Simulation summary

compound; space group; functional; mean atomic volume [Å3/atom]
rhombohedral SbGaF6; #148; r2SCAN+D3(BJ); 13.6
tetragonal Sr2Ti2As2OF2; #139; DFT-r2SCAN; 17.7